Simulation summary

| crystal | symmetry | theory | remark | energy of mixing from Al and Cu in the Fm-3m structure [meV/atom] |
|---|---|---|---|---|
| AlCu | P4/mmm, tetragonal | GGA-PBE | doubtful: it includes the strain energy of another functional's geometry | -156.6 |